Computed values

Within GGA-PBE, Ru4TaTi (space group F-43m) is found to have a density of states N(E) averaged over approximately E_F ± 0.2 eV of 1.282 states/eV per atom.